TPSS predicts that rhombohedral BaTiO3 has a calculated bandgap of 2.32 eV. Experimentally, BaTiO3 (perovskite, P4mm) has a band gap of 3.22 eV.
PET-MAD-S 1.6 (machine-learned potential) gives monoclinic Co2InSb in No. 4 (+1.5% [001] uniaxial strain) a V/N of 15.4 A^3/atom.
GGA-PBEsol predicts that full-Heusler FeCo2In (at 9 GPa) (remark: without LO-TO splitting) has a maximum zone-center phonon frequency (no LO-TO splitting) of 266 cm^-1.
PET-OMat-S (machine-learned potential) gives orthorhombic CoPtNiAl3 in No. 38 a V/N of 12.9 A^3/atom.
r²SCAN predicts that WP2 in C2/m (+2% biaxial strain in the (100) plane) has a DOS near E_F (about ±0.2 eV) of 0.242 states/eV per atom.
GGA-PBE gives ScPb2NbO6 in Amm2 a formation energy from the elements of -2.30 eV per atom.
CHGNet 0.3.0 (machine-learned potential) predicts that rhombohedral CeB3C3 in No. 160 (remark: doubtful: it relaxed to a cell whose proportions differ from the given one's by over 8%) has a V/N of 9.5 A^3/atom.
GGA-PBE gives a sheet of GaN a calculated bandgap of 2.17 eV.
GGA-PBE predicts that CdZn2S3 in P3m1 (+3% uniaxial strain along [11-20]) has an avg. transverse strain ε_T of -0.912 %.
LDA predicts that hexagonal Pd2IrNiGe2 in No. 187 has a DOS near E_F (about ±0.2 eV) of 0.501 states/eV per atom.
GGA-PBE gives hexagonal TiSiC2 in No. 186 (at 4 GPa) a calculated bandgap of 1.02 eV.
GGA-PBEsol gives orthorhombic Pb2SnTiO6 in No. 25 a V/N of 14.3 A^3/atom.
PBE+SOC gives HgSO4 in F-43m (at 4 GPa) a directional harmonic mean hole mass ⟨1/m_h*⟩⁻¹ of 6.329 m0.
LDA predicts that trigonal HgZnS2 in No. 164 (remark: doubtful: it includes the strain energy of another functional's geometry) has a formation energy from the elements of -0.39 eV per atom.
GLLB-SC predicts that monoclinic PbGeBr4 in No. 12 (remark: doubtful) has an effective mass of electrons of 0.46 m0.
SCAN gives monoclinic PdCoB2 in No. 11 a DOS near E_F (about ±0.2 eV) of 0.458 states/eV per atom.